DFT results

diamond cubic silicon, defect pair of C at a substitutional site and Zn at a substitutional site (C_Si–Zn_Si), Cs configuration, almost trigonal C3v, q = -1 by HSE06 at r2SCAN's lattice => ⟨d(C–Si)⟩ (defect C, 3 neighbors, 64-site cell, 1 k-point) 1.949 Å